Calculated properties

Calculations on Fe7Ni (R-3m, No. 166) with r2SCAN meta-GGA yield a unit-cell edge length a of 4.037 Å and a length of lattice vector c of 19.74 Å.
With r2SCAN meta-GGA, we obtain for Pb-site Ga in TiPdPb (F-43m, No. 216) (on 1 of 8 sublattice sites) a unit-cell edge length a of 6.232 Å, an average distance from the impurity site to the 4 nearest atoms of 2.584 Å and a change in cell volume per atom of -1.729 %.
Calculations on Pd-site Au (site 1 of 4) in CoPdNi (P3m1, No. 156) (8.33% Au doping) with r2SCAN meta-GGA yield a unit-cell edge length a of 2.615 Å, a length of lattice vector c of 25.10 Å, an average distance from the impurity site to the 12 nearest atoms of 2.656 Å and a change in cell volume per atom of 0.748 %.
With r2SCAN meta-GGA, we obtain for Al substituting for Zn (site 3 of 5) in Hg2Zn5Te7 (Cm) (10% Al) a unit-cell edge length a of 14.72 Å, a lattice constant b of 4.413 Å, a length of lattice vector c of 13.36 Å, an average distance from the impurity site to the 4 nearest atoms of 2.668 Å and a change in cell volume per atom of 1.510 %.
With r2SCAN meta-GGA, we obtain for Al-site Hg in Ba2CaAl2As4 (P-1, No. 2) (on 1 of 8 sublattice sites) a unit-cell edge length a of 4.206 Å, a lattice constant b of 7.701 Å, a length of lattice vector c of 8.297 Å, an average distance from the impurity site to the 4 nearest atoms of 2.753 Å and a change in cell volume per atom of 0.301 %.
Calculations on LuScO2 (R-3m) with r2SCAN meta-GGA yield a unit-cell edge length a of 3.467 Å, a length of lattice vector c of 18.28 Å, a volumetric mass density of 6.595 g/cm³, an average nearest-neighbor distance of 2.079 Å and a shortest interatomic distance of 2.023 Å.
With HSE06 hybrid DFT, we obtain for Se-site Te (site 1 of 2) in a sheet of In2SSe2 (on 1 of 8 sublattice sites) a unit-cell edge length a of 4.015 Å, a lattice constant b of 6.957 Å, a distance between the outermost atomic planes of 7.762 Å, an average distance from the impurity site to the 3 nearest atoms of 2.808 Å and a relative change in area per atom of 1.911 %.
Calculations on La5Sn2O12 (C2/m, No. 12) with r2SCAN meta-GGA yield a unit-cell edge length a of 13.10 Å, a lattice constant b of 6.215 Å and a length of lattice vector c of 7.753 Å.
With HSE06 hybrid DFT, we obtain for Lu2MoO6 (I-42m) a unit-cell edge length a of 4.020 Å, a length of lattice vector c of 15.13 Å, a volumetric mass density of 7.360 g/cm³, an average nearest-neighbor distance of 1.967 Å and a shortest interatomic distance of 1.752 Å.
Calculations on Ti-site Zr (next to 6 N) in Ti5Al2CN2 (R-3m, No. 166) (on 1 of 20 sublattice sites) with r2SCAN meta-GGA yield a unit-cell edge length a of 3.029 Å, a length of lattice vector c of 48.40 Å, an average distance from the impurity site to the 6 nearest atoms of 2.218 Å and a change in cell volume per atom of 1.327 %.
With r2SCAN meta-GGA, we obtain for Br substituting for Se (4-fold site) in Bi2Se3O10 (C2/c) (1 in 6) a unit-cell edge length a of 16.78 Å, a lattice constant b of 7.294 Å, a length of lattice vector c of 8.091 Å, an average distance from the impurity site to the 4 nearest atoms of 1.792 Å and a change in cell volume per atom of -0.037 %.
With r2SCAN meta-GGA, we obtain for As-site S (site 1 of 2) in Ga5As3Se3 (Pmm2, No. 25) (on 1 of 12 sublattice sites) a unit-cell edge length a of 3.974 Å, a lattice constant b of 11.84 Å, a length of lattice vector c of 5.648 Å, an average distance from the impurity site to the 4 nearest atoms of 2.466 Å and a change in cell volume per atom of 0.462 %.
With r2SCAN meta-GGA, we obtain for Te-site As in kotulskite (PdTe) (on 1 of 24 sublattice sites) a unit-cell edge length a of 4.168 Å, a length of lattice vector c of 5.728 Å, an average distance from the impurity site to the 6 nearest atoms of 2.683 Å and a change in cell volume per atom of -0.788 %.
Calculations on Si-site Li in andalusite (Al2SiO5) (on 1 of 4 sublattice sites) with HSE06 hybrid DFT yield a unit-cell edge length a of 7.713 Å, a lattice constant b of 7.946 Å, a length of lattice vector c of 5.623 Å, an average distance from the impurity site to the 4 nearest atoms of 1.783 Å and a change in cell volume per atom of 0.831 %.
Calculations on Ti3Ir2CuGaAl2 (Amm2) with r2SCAN meta-GGA yield a unit-cell edge length a of 2.987 Å, a lattice constant b of 12.41 Å, a length of lattice vector c of 7.186 Å, a volumetric mass density of 8.920 g/cm³, an average nearest-neighbor distance of 2.572 Å and a shortest interatomic distance of 2.470 Å.
Calculations on Si-site Ge (next to 4 Mo, 1 Si and 4 Ti) in Ti2Mo3Si4 (P2_1/c, No. 14) (on 1 of 16 sublattice sites) with r2SCAN meta-GGA yield a unit-cell edge length a of 6.575 Å, a lattice constant b of 6.641 Å, a length of lattice vector c of 6.429 Å, an average distance from the impurity site to the 9 nearest atoms of 2.656 Å and a change in cell volume per atom of 0.453 %.